Calculated properties

* H-covered Al0.5Ga0.5N(0001), reaction H* + H* → H2(g) (recombinative desorption) at two neighbouring top atoms (Ga-H and Ga-H), 3/4-monolayer H on the top-layer atoms, 1.02 nm² in-plane cell: r2SCAN+rVV10 (remark: one random arrangement of the alloy) hydrogen-hydrogen distance at the transition state for the bond the reaction forms 0.78 Å, transition-state Ga-H bond length, shorter of the two bonds broken 2.41 Å, transition-state Ga-H bond length, longer of the two bonds broken 2.47 Å, lower bound for the imaginary frequency ν‡ at the saddle point 405 1/cm
* tetragonal hafnium orthosilicate (I41/amd), defect pair of a Si antisite on the Hf site and substitutional P on the Si site, charge 0, spin 1/2, about C1 symmetry, nucleus: O with 1 Si at 1.62 Å and 1 Hf at 2.18 Å, 2.3 Å from the atom with the most spin: DFT-HSE06 isotropic ¹⁷O HFCC -114 MHz, ¹⁷O anisotropic HFCC A_aniso (A∥ = A_iso + 2A_aniso) -9.16 MHz, eQV_zz/h at the ¹⁷O nucleus 3.36 MHz, EFG asymmetry (V_xx − V_yy)/V_zz 0.60, integrated spin magnetization in the atom's Voronoi volume 0.073 electrons, PAW-sphere s spin population of the atom 0.013 electrons
* Si0.75Ge0.25(110) strained to Si, with nitrided SiO2 on top, Si dangling bond (backed by three O) (charge +1; 5.7 Å into the amorphous SiO2 from the interface; nearest its centre are Si at 0.0 Å, O at 1.5 Å and O at 1.5 Å) in a stack: PBEsol on HSE06 geometries (remark: atoms' shifts narrowly missed their lab check; one small model of the interface) initial-state Si 2p binding energy shift due to the defect, for a single atom 3.8 Å from the defect centre 0.62 eV, initial-state O 1s binding energy shift due to the defect, for a single atom 3.9 Å from the defect centre 0.58 eV
* uncovered (110) face of molybdenum, C atom (in C6H6N; bonded to H and 2 C, and to 2 Mo of the surface; one of 2 alike) of the adsorbed product of the step aniline → NHPh* + H* (aniline dissociates at a bond to H), 0.89 nm⁻² coverage: RPBE ΔSCF on r2SCAN+rVV10 geometries (remark: not checked against measurements; the product may have lower forms) core-level C 1s binding-energy shift (relative to C bonded to H and 2 C in gaseous aniline, C-C 1.39 to 1.40 Å, after adding the adsorbate-free surface's work function) -0.75 eV
* w-Al0.67Sc0.33N(0001) capacitor (Mo(110) electrodes, shorted, V = 0), 8 cation planes thick, ordered alloy with zigzag chains of the rarer cation, bcc Mo strained to fit the film, abrupt single-domain model, with Nb in place of the metal of the electrode's first plane at its top interface, polarized away from the top interface: TASK on r2SCAN+rVV10 geometries (remark: not checked against measurements) shift of the top interface's electron barrier from the unmodified interface's -0.44 eV
* HCN adsorbed on Pt(111): r2SCAN+rVV10//rev-vdW-DF2 (remark: the same calculation in rev-vdW-DF2 missed its lab check on binding energies) ΔG_ads (harmonic approximation, 200 °C, 10 Pa) -0.15 eV, ΔG_ads (harmonic approximation, 300 °C, 10 Pa) 0.10 eV, ΔG_ads (harmonic approximation, 400 °C, 10 Pa) 0.34 eV
* combined attack of HF and H3O⁺ on a GaF2(H2O)-NHGa(OH)2(H2O) cluster representing GaN with Ga–N bond rupture in aqueous medium, 3 more waters included explicitly, 1 mol dm⁻³ etchant with its components already associated, metal first takes up the new ligand: ωB97M-V/C-PCM//B3LYP-D4 (remark: this method missed its lab check; the change with temperature is unreliable; the metal has fewer neighbors than in many solids, so may react far more easily than its film; the metal may hold too few waters; ωB97M-V's barriers on metals are below measured ones; forms with a further bridge, which can be much lower, were left out) log10 of the pseudo-first-order Eyring rate constant per bond in s⁻¹ at 80 °C and 1 mol/L preassociated etchant 5.9
* polar orthorhombic hafnium dioxide (Pca21), defect pair of substitutional Sc on the Hf site and substitutional N on the O site, charge +3, spin 1/2, on the O site with 3 Hf at a mean 2.10 Å, about C1 symmetry, nucleus: O with 1 N at 1.34 Å, 1 Sc at 2.14 Å and 2 Hf at 2.36 to 2.81 Å, 1.34 Å from the atom with the most spin: DFT-HSE06 (remark: the electron may be partly the host's own) p-orbital spin population in the atom's PAW sphere 0.151 electrons